Simulation summary

K2CoNiF6 (P4/mmm), -0.5% biaxial strain in the (001) plane
functional: GGA-PBEsol
remark: doubtful: the run may have ended in a false, metastable or unconverged electronic or spin state
ε_zz (z normal to the (001) plane): 0.615 %

BaSe3 (P-421m), +0.75% biaxial strain in the (001) plane
functional: r²SCAN
ε_zz (z normal to the (001) plane): -0.487 %

Ni3Cu3Sn2 (Pmm2), -0.5% biaxial strain in the (001) plane
functional: GGA-PBE
remark: doubtful
ε_zz (z normal to the (001) plane): 0.653 %

Cs2LiInCl6 (P4/mmm), -0.8% biaxial strain in the (001) plane
functional: GGA-PBEsol
ε_zz (z normal to the (001) plane): 0.719 %

TiRh (P4/mmm), +2.4% biaxial strain in the (001) plane
functional: r²SCAN
ε_zz (z normal to the (001) plane): -3.683 %

tetragonal Pt2Si, +0.5% biaxial strain in the (001) plane
functional: GGA-PBEsol
ε_zz (z normal to the (001) plane): -0.646 %

HfZrNbN3 (I4mm), +1.6% biaxial strain in the (001) plane
functional: GGA-PBEsol
ε_zz (z normal to the (001) plane): -0.602 %

AgAlTe2 (I-42d), +1.5% biaxial strain in the (001) plane
functional: GGA-PBE
ε_zz (z normal to the (001) plane): -1.970 %

RbSr3AsSe2 (P4/mmm), -3% biaxial strain in the (001) plane
functional: r²SCAN
ε_zz (z normal to the (001) plane): 0.598 %

KLaTi2O6 (P4/mmm), -1.6% biaxial strain in the (001) plane
functional: GGA-PBE
ε_zz (z normal to the (001) plane): 1.264 %

SiZrO4 (I-4m2), -2.4% biaxial strain in the (001) plane
functional: GGA-PBE
ε_zz (z normal to the (001) plane): 2.318 %

SnSiO4 (I41md), -1.2% biaxial strain in the (001) plane
functional: r²SCAN
ε_zz (z normal to the (001) plane): 0.673 %

Fe2Co3Ni3 (P-4m2), -0.5% biaxial strain in the (001) plane
functional: LDA
ε_zz (z normal to the (001) plane): 0.600 %

Ga4PAs3 (I-42m), -1.5% biaxial strain in the (001) plane
functional: GGA-PBE
ε_zz (z normal to the (001) plane): 1.251 %

Sr2CuTeO6 (I4/m), +1.6% biaxial strain in the (001) plane
functional: r²SCAN
ε_zz (z normal to the (001) plane): -1.974 %

Fe9PtPd2 (P4/mmm), -0.5% biaxial strain in the (001) plane
functional: GGA-PBEsol
ε_zz (z normal to the (001) plane): 0.882 %

Ba2LiScO4 (P4/mmm), +1% biaxial strain in the (001) plane
functional: GGA-PBEsol
ε_zz (z normal to the (001) plane): -0.452 %

Sr2TiCrO6 (P4/mmm), -2.25% biaxial strain in the (001) plane
functional: GGA-PBE
ε_zz (z normal to the (001) plane): 1.719 %

NdPd2Si2 (I4/mmm), +0.8% biaxial strain in the (001) plane
functional: GGA-PBEsol
ε_zz (z normal to the (001) plane): -0.834 %

HfZr3O8 (P-4m2), -0.8% biaxial strain in the (001) plane
functional: GGA-PBE
ε_zz (z normal to the (001) plane): 0.349 %

HfGeSi4N8 (I-4), -1.5% biaxial strain in the (001) plane
functional: GGA-PBE
ε_zz (z normal to the (001) plane): 2.275 %

Si3C (P-4m2), +3.6% biaxial strain in the (001) plane
functional: r²SCAN
ε_zz (z normal to the (001) plane): -2.261 %

Zr2Rh (I4/mcm), -2.25% biaxial strain in the (001) plane
functional: r²SCAN
ε_zz (z normal to the (001) plane): 2.461 %

Co2B (I4/mcm), +2% biaxial strain in the (001) plane
functional: LDA
ε_zz (z normal to the (001) plane): -2.058 %

Hf4CrN5 (I4/m), -1% biaxial strain in the (001) plane
functional: GGA-PBEsol
ε_zz (z normal to the (001) plane): 0.345 %

SrCaHf2O6 (I-42m), -3.6% biaxial strain in the (001) plane
functional: r²SCAN
ε_zz (z normal to the (001) plane): 1.962 %

TiNbCuAl5 (P4/mmm), +1% biaxial strain in the (001) plane
functional: r²SCAN
ε_zz (z normal to the (001) plane): -0.607 %

Ga3SbS4 (I4/mmm), -4.5% biaxial strain in the (001) plane
functional: r²SCAN
ε_zz (z normal to the (001) plane): 4.065 %

Nb2Cr2CN (P4mm), -0.75% biaxial strain in the (001) plane
functional: r²SCAN
ε_zz (z normal to the (001) plane): 0.471 %

SnSi4C5 (I-4m2), -0.75% biaxial strain in the (001) plane
functional: GGA-PBE
ε_zz (z normal to the (001) plane): 0.532 %

HfZrGe2O8 (I-4), -1.5% biaxial strain in the (001) plane
functional: GGA-PBE
ε_zz (z normal to the (001) plane): 1.344 %

Cu2GaInSe4 (I-4), +1.2% biaxial strain in the (001) plane
functional: GGA-PBEsol
ε_zz (z normal to the (001) plane): -1.538 %